formula  space group  case  measured  theory  remark  result
Ti5MnIr6  Immm  Pd substituting for Ir (13-fold site), 1 in 12  -  r2SCAN+rVV10  -  substitution energy 0.77 eV
trigonal scandium(III) selenide  P3̄m1  -  Sc2Se3 (Fddd): band gap = 2.13 eV  rev-vdW-DF2  -  calculated Eg 1.05 eV
tetragonal Nb₂PtSi₂  P4/mbm  -  -  r2SCAN+rVV10  -  electronic DOS in a window of about ±0.4 eV centered on the Fermi energy 0.520 states/eV per atom
rhombohedral Ge₂Si₇C (112̄0) surface  R3m  film 7.5 angstroms in thickness  -  HSE06 hybrid DFT  -  E_vac − EF 4.60 eV
Zr  Fm-3m  W substituting for Zr, 1 in 27  -  HSE06 hybrid DFT  -  electronic DOS in a window of about ±0.4 eV centered on the Fermi energy 1.170 states/eV per atom
hP12-WB2  P63/mmc  -  -  rev-vdW-DF2  -  electronic DOS in a window of about ±0.4 eV centered on the Fermi energy 0.273 states/eV per atom
Mg6Ir2Ag  P-3m1  (11-20) surface, 4.5 Å film  -  HISS  doubtful: it includes the strain energy of another functional's geometry  surface energy σ 0.88 J/m²
monoclinic Ag₇Cu₂ (100) surface  C2/m  film 4.3 angstroms in thickness  -  r2SCAN meta-GGA  -  surface energy σ 1.15 J/m²
tetragonal YSc₂ZrSb₂  I4mm  -  -  SCAN  -  electronic DOS in a window of about ±0.4 eV centered on the Fermi energy 0.951 states/eV per atom
tetragonal Fe₂Ir₃Zn  P4/mmm  -  -  MVS  -  electronic DOS in a window of about ±0.2 eV centered on the Fermi energy 0.809 states/eV per atom; spin polarisation in the vicinity of the Fermi level -24.52 %; largest on-site spin moment 3.088 μ_B
trigonal ordered WS₀.₅Se₁.₅  P3m1  substitutional Sb on the W site (Sb_W) (site 4 of 4), substitution level 1/12  -  r2SCAN+rVV10  -  substitution energy 4.82 eV
NiCuTe  P4/nmm  (001) surface, 11.5 Å film  -  HSE06 hybrid DFT  -  E_vac − EF 4.45 eV